{"formula": "α-Ga4GeO8", "sg": "C2/m", "xc": "r2SCANh", "calculated band gap [eV]": 4.10}
{"formula": "Mg2Pd4CdTl", "sg": "Pbam", "xc": "r2SCAN", "calculated band gap [eV]": 0.00}
{"formula": "MgPd2Cu", "sg": "I4/mmm", "case": "(101) surface", "xc": "r2SCAN", "E_vac − EF [eV]": 3.99}
{"formula": "Ba4Ti3O10", "sg": "Fmm2", "xc": "r2SCAN", "separation between the STH level and the top of the valence band [eV]": 1.24, "self-trapping energy of the hole polaron [eV]": 0.42, "depth of the self-trapped hole level on O [eV]": 1.24}
{"formula": "CuZn3InS5", "sg": "P1", "case": "(011) surface", "xc": "r2SCAN+rVV10", "surface formation energy [J m⁻²]": 0.63}
{"formula": "Ba2SiTe4", "sg": "P2_1/m", "xc": "HSE06 with spin-orbit coupling where it matters, averaged at 300 K, over all directions", "avg. mh* at the HSE06 level [m₀]": 0.46}
{"formula": "LaCo8Si5", "sg": "I4/mcm", "case": "(114) facet", "xc": "r2SCAN", "surface formation energy [J m⁻²]": 2.08}
{"formula": "Li7W5O16", "sg": "P-1", "xc": "r2SCAN+U", "bulk modulus [GPa]": 81}